DFT results

Pd4S (tetrapalladium sulfide) [P-421c]
functional: r2SCAN
bulk modulus: 157 GPa

RbAgSn3 [I4mm]
functional: r²SCAN+rVV10
calculated band gap: 0.00 eV

CdGa4As4S [R3m], neutral sulfur vacancy (V_S), S-rich regime
functional: r2SCAN
formation energy: 2.83 eV

CuTaF6 [R-3]
functional: HSE06
calculated band gap: 2.72 eV